Simulation summary

gaseous Ir(OOH)F5; PW6B95-D3(BJ)//ωB97X-D3(BJ) (remark: spin-contaminated; strong spin-orbit coupling is left out); energy of the quartet relative to the doublet 13.3 kJ/mol
gaseous Co(C2H5)Cl2I; ωB97M-V//ωB97X-D3(BJ) (remark: spin-contaminated; a ground state's spin is unsure); energy of the quartet relative to the doublet 3.0 kJ/mol
gaseous Rh(CH3CH(CH3)O)F5; r2SCAN-D4//ωB97X-D3(BJ) (remark: spin-contaminated; a ground state's spin is unsure; a species has a lower, rearranged form); energy of the quartet relative to the doublet -18.3 kJ/mol
gaseous Ru(OH)2F3; PW6B95-D3(BJ)//ωB97X-D3(BJ); energy of the quartet relative to the doublet 21.5 kJ/mol
gaseous Rh(NH2)4F2; PW6B95-D3(BJ)//ωB97X-D3(BJ) (remark: spin-contaminated); energy of the quartet relative to the doublet 41.8 kJ/mol